Calculated properties

Q: What does PBEsol give for an isolated Pt adatom on Pt(111) with 0.25 ML I (remark: the added element's arrangement is assumed)?
A: The shortest distance to an I atom at the transition state of the lowest-barrier hop is 2.60 Å, the h_TS of the easiest hop (zero at the clean surface's outermost atom) is -0.07 Å, the Bader charge at the saddle point of the lowest-barrier hop is -0.16 e and the absolute value of the Hirshfeld-projected spin moment on the adatom, easiest-hop TS is 0.00 μ_B.